First-principles data

InGaZnO4 quenched into the amorphous state at 270 K ps⁻¹, O atom (bonded to 2 Ga and 1 Zn; 3.68 Å from the defect) at an O vacancy (charge 0; the missing O was bonded to 1 In and 2 Zn; nearest metals Zn at 1.4 Å, In at 1.7 Å, Zn at 1.8 Å, In at 3.2 Å and Zn at 3.5 Å) by LAK on r2SCAN geometries (remark: such values missed their lab check; a learned potential made the glass; the structure isn't a minimum in HSE06) -> nuclear quadrupole coupling constant C_Q of ¹⁷O 4.47 MHz
Ga2O3 (amorphous), O atom (bonded to 3 Ga; 2.64 Å from the defect) at interstitial H (charge -1; as H on metal; nearest metals Ga at 1.6 Å, Ga at 2.3 Å, Ga at 2.6 Å, Ga at 2.7 Å and Ga at 3.1 Å) by r2SCAN (remark: such values missed their lab check; a learned potential made the glass; usually not the lowest form at this charge; includes a lasting rearrangement of the glass) -> nuclear quadrupole coupling constant C_Q of ¹⁷O 5.28 MHz, η (EFG) 0.56
amorphous oxide of In and Ga in the atomic ratio 1:2, O atom (bonded to 1 In and 2 Ga; 3.33 Å from the defect) at interstitial H (charge -1; as a hydroxyl; nearest metals In at 2.6 Å, In at 2.7 Å, Ga at 2.9 Å, Ga at 3.0 Å and Ga at 3.2 Å) by HSE06 on r2SCAN geometries (remark: such values missed their lab check; a learned potential made the glass; metals trap two of the electrons, and in HSE06 such forms are almost never as stable as charge +1; includes a lasting rearrangement of the glass) -> nuclear quadrupole coupling constant C_Q of ¹⁷O 5.23 MHz
amorphous In-Ga-Zn-O (In:Ga:Zn = 3:1:2), O atom (bonded to 2 In, 1 Ga and 1 Zn; 3.61 Å from the defect) at interstitial H (charge -1; as H on metal; nearest metals In at 1.7 Å, Ga at 1.9 Å, Zn at 2.9 Å, Ga at 3.0 Å and Ga at 3.2 Å) by LAK on r2SCAN geometries (remark: such values missed their lab check; a learned potential made the glass; usually not the lowest form at this charge) -> nuclear quadrupole coupling constant C_Q of ¹⁷O 2.95 MHz
amorphous In-Ga-Zn-O (In:Ga:Zn = 1:3:2), O atom (bonded to 1 In and 2 Ga; 2.70 Å from the defect) at interstitial H (charge -1; as H on metal; nearest metals Zn at 1.8 Å, In at 1.8 Å, Ga at 2.6 Å, Zn at 2.9 Å and Zn at 3.0 Å) by LAK on r2SCAN geometries (remark: such values missed their lab check; a learned potential made the glass; usually not the lowest form at this charge) -> nuclear quadrupole coupling constant C_Q of ¹⁷O 5.34 MHz
amorphous In-Ga-Zn-O (In:Ga:Zn = 10:1:1), O atom (bonded to 4 In at 2.10 to 2.20 Å), undefected host, quenched structure no. 1 by r2SCAN with semicore states (remark: such values missed their lab check; a learned potential made the glass) -> nuclear quadrupole coupling constant C_Q of ¹⁷O 2.51 MHz
amorphous In-Ga-Zn-O (In:Ga:Zn = 5:1:3), O atom (bonded to 4 Zn; 3.95 Å from the defect) at interstitial H (charge -1; as H on metal; nearest metals In at 1.8 Å, Zn at 1.9 Å, In at 2.7 Å, Zn at 2.8 Å and Zn at 3.6 Å) by HSE06 on r2SCAN geometries (remark: such values missed their lab check; a learned potential made the glass; usually not the lowest form at this charge) -> nuclear quadrupole coupling constant C_Q of ¹⁷O 3.34 MHz
amorphous In-Ga-Zn-O (In:Ga:Zn = 2:1:2), O atom (bonded to 2 In and 2 Zn at 1.92 to 2.20 Å), undefected host, quenched structure no. 1 by r2SCAN with semicore states (remark: such values missed their lab check; a learned potential made the glass) -> nuclear quadrupole coupling constant C_Q of ¹⁷O 3.49 MHz
amorphous In-Zn oxide (In:Zn = 1:3), O atom (bonded to 2 In and 2 Zn; 3.03 Å from the defect) at an O vacancy holding two H (charge +2; as one H on metal and a hydroxyl; the missing O was bonded to 1 In and 3 Zn; nearest metals Zn at 1.9 Å, Zn at 1.9 Å, In at 2.4 Å, Zn at 2.5 Å and Zn at 3.0 Å) by HSE06 on r2SCAN geometries (remark: such values missed their lab check; a learned potential made the glass) -> nuclear quadrupole coupling constant C_Q of ¹⁷O -1.84 MHz
amorphous oxide of In and Ga in the atomic ratio 1:5, O atom (bonded to 3 Ga at 1.84 to 1.98 Å) (the 3rd highest in coupling of 4 such), undefected host, quenched structure no. 1 by LAK on r2SCAN geometries (remark: such values missed their lab check; a learned potential made the glass) -> nuclear quadrupole coupling constant C_Q of ¹⁷O 5.43 MHz
amorphous In-Ga-Zn oxide (In:Ga:Zn = 2:1:3), O atom (bonded to 1 In and 3 Zn; 3.36 Å from the defect) at an O vacancy (charge +2; the missing O was bonded to 1 In and 2 Zn; nearest metals Zn at 2.2 Å, Zn at 2.3 Å, In at 2.4 Å, Zn at 3.1 Å and In at 3.1 Å) by HSE06 on r2SCAN geometries (remark: such values missed their lab check; a learned potential made the glass) -> nuclear quadrupole coupling constant C_Q of ¹⁷O -1.90 MHz
amorphous oxide of In and Zn in the atomic ratio 5:1, O atom (bonded to 3 In; 3.26 Å from the defect) at interstitial H (charge -1; as H on metal; nearest metals In at 1.9 Å, In at 1.9 Å, In at 2.1 Å, In at 3.0 Å and In at 3.2 Å) by HSE06 on r2SCAN geometries (remark: such values missed their lab check; a learned potential made the glass; usually not the lowest form at this charge) -> nuclear quadrupole coupling constant C_Q of ¹⁷O 5.44 MHz